DFT results

compound  symmetry  system  theory  result
beta-Ti3Au  Pm-3n, No. 223  biaxially strained by +2% in the (001) plane  r2SCAN  density 8.367 g/cm³; mean distance to the nearest neighbour 2.623 Å; shortest distance from Ti to its first shell of neighbours 2.511 Å; longest distance from Ti to its first shell of neighbours 3.164 Å; strain normal to the (001) plane -1.287 %
rhombohedral ordered Mg0.6Zn0.4O  R-3m, No. 166  -  vdW-DF2  volume 10.3 Å³ per atom
Ga4P2AsSb  Cm  -  LDA  volume 22.4 Å³ per atom
monoclinic gallium scandium oxide (Ga3ScO6)  Cm, No. 8  -  MACE-MPA-0 (machine-learned potential)  formation energy -2.35 eV per atom